DFT results

| Compound | System | Method | Remark | log10 of the rate coefficient for molecular desorption in s⁻¹ at 150 °C |
|---|---|---|---|---|
| amorphous SiO2 with 4.1 OH per 100 Å² of surface | bis(N,N'-diisopropylacetamidinato)cobalt adsorbed on a full inhibitor layer of (dimethylamino)trimethylsilane (bound by SiMe3(NMe2) + H* → SiC3H9* + C2H7N; 2.8 per nm²), 1.45 nm² cell | transition-state theory on r2SCAN+rVV10 | not checked against measurements; one patch of a glass that a learned potential made; the slab has a lower form; with estimated vibrations | 11.7 |
| clean TiN (100) facet | trimethylindium adsorbed on a full inhibitor layer of butanethiol (bound by BuSH → C4H9S* + ½ H2; 5.6 per nm²), 1.78 nm² cell | transition-state theory on r2SCAN+rVV10 | not checked against measurements; its electronic state is in doubt; the reference layer relaxed to a lower form; with estimated vibrations | 12.7 |